First-principles data

Q: What does DFT (r2SCAN) give for the (10-12) surface of Ca4Y2Mn3Al9 (P-3m1)?
A: The surface energy is 1.18 J/m2.